DFT results

4H-CSi, arsenic in an interstitial position, polytype 4H, defect charge +5, defect conc. 1E20/cm3, excl. free-carrier scattering, directional avg.
functional: PBEsol (partly with r2SCAN force constants) + T-matrix and Boltzmann transport
remark: the same calculation in r2SCAN missed its lab check on dopants that give free carriers; the defect's scattering is probably a little low; from a small supercell, whose images affect the defect strongly
κL (300 K, massless defect, IFC perturbation only): 227 W m⁻¹ K⁻¹

rhombohedral GaInO4Zn [R3m, no. 160], silicon in an interstitial position, ordered cell, q = +4, no phonon-electron scattering, isotropic average
functional: r2SCAN + T-matrix and Boltzmann transport
remark: this method missed its lab check on dopants that give free carriers; the defect's scattering is probably a little low; rough, as it's largely extrapolated to long waves; the real, disordered material conducts heat much less well; rough, as an atom is too loosely held to be harmonic; its structure depends on the supercell's size
phonon thermal conductivity at 300 K and a defect density of 1 × 10²¹ cm⁻³: 3.11 W m⁻¹ K⁻¹